{"formula": "Mg₃NiO₄", "sg": "Pm3̄m, No. 221", "case": "transition: Néel", "xc": "r2SCAN+rVV10 fit to orders", "Weiss constant from a fit to ordered spin states [K]": -916, "magnon band width W_mag (fit to spin configurations) [meV]": 195, "spin-wave speed c from a spin model fitted to the energies of magnetic orderings [km s⁻¹]": 69.3}
{"formula": "RbMnBr3", "sg": "Pm-3m", "case": "transition: Néel", "xc": "r2SCAN fit to orders", "Weiss constant from a fit to ordered spin states [K]": -285, "magnon band width W_mag (fit to spin configurations) [meV]": 22, "spin-wave speed c from a spin model fitted to the energies of magnetic orderings [km s⁻¹]": 9.9}
{"formula": "Sr₂MgIrO₆", "sg": "I4/m, No. 87", "case": "transition: Néel", "xc": "r2SCAN fit to orders", "Weiss constant from a fit to ordered spin states [K]": -462, "magnon band width W_mag (fit to spin configurations) [meV]": 56, "spin-wave speed c from a spin model fitted to the energies of magnetic orderings [km s⁻¹]": 33.6}
{"formula": "SrFe₂O₄", "sg": "P2₁/m, No. 11", "case": "transition: Néel", "xc": "r2SCAN+U fit to orders", "Weiss constant from a fit to ordered spin states [K]": 37}